[HSE06] Ag2MgSnS4 (P-42m, no. 111), tin-site antimony (Sb(Sn)): transition level above valence band (+1/0) = 1.05 eV, transition level below conduction band (+1/0) = 0.54 eV, transition level above valence band (0/-1) = 1.45 eV, transition level below conduction band (0/-1) = 0.14 eV
[r2SCAN with HSE06 band edges] CoAs2 (P21/c, no. 14), arsenic-site carbon (C(As)), site 4e at 0.16 0.13 0.83, in the growth that favours it most: formation energy with Fermi level at valence band top (charge 0) = 3.59 eV, formation energy with Fermi level at valence band top (charge -1) = 3.60 eV
[HSE06] Gd3Al5O12 (Ia-3d, no. 230), (110) facet, terminated by a half layer of Al, with O beneath, from the bulk band edges: ionization energy = 8.0 eV
[r2SCAN+rVV10] PbSnTe2 (R-3m, no. 166), (10-11) facet, terminated by a half layer of Pb, with Te beneath, from the bulk band edges: ionization energy = 4.2 eV
[r2SCAN] wurtzite AlN (P63mc), Mg on Al's site next to Si on Al's site: binding energy (positive if they attract) (Mg_Al(0) + Si_Al(+1) → Mg_Al–Si_Al(+1)) = 0.23 eV, binding energy (positive if they attract) (Mg_Al(-1) + Si_Al(+1) → Mg_Al–Si_Al(0)) = 0.66 eV
[r2SCAN] K2AgF4 (P21/c), (10-2) surface, ending in K over F and F: surface energy = 0.2 J/m2
[r2SCAN] alpha-MnAs: nearest neighbours (Mn–As) = 2.59 Å
[HSE06] HfZrO4 (Pc), Sr on Hf's site next to Ta on Hf's site, an ordered alloy (remark: Sr_Hf–Ta_Hf(-6) can rearrange into a lower defect; some electrons of Sr_Hf–Ta_Hf(-6) may be the host's own; Sr_Hf–Ta_Hf(-6) may not be converged; some electrons of Ta_Hf(-4) may be the host's own): binding energy (positive if they attract) (Sr_Hf(-2) + Ta_Hf(-4) → Sr_Hf–Ta_Hf(-6)) = -0.72 eV